With LDA, we obtain for In2B2N3As [P-6m2, hexagonal] an average DOS within approximately ±0.2 eV of the Fermi level of 0.287 states/eV per atom. With PBE+D3, we obtain for Ag2CuIn3Sn2 [Pm, monoclinic] an average DOS within approximately ±0.2 eV of the Fermi level of 0.430 states/eV per atom. Calculations on NiZrP2 [P4/nmm, tetragonal] with PBE yield an average DOS within approximately ±0.2 eV of the Fermi level of 0.432 states/eV per atom. With PBE, we obtain for MnFePtNi [Pmmm, orthorhombic] (+1.5% biaxial strain parallel to (001), zero out-of-plane strain) an average DOS within approximately ±0.2 eV of the Fermi level of 1.052 states/eV per atom, a mean magnitude of the group velocity on the Fermi surface of 2.952 10⁵ m/s, a near-E_F spin polarization of -52.00 %, a max. atomic spin moment m_s of 3.421 μ_B, a ΔE vs. the undeformed cell of 6.332 meV/atom and a mean in-plane stress (negative in compression) of 5.092 GPa.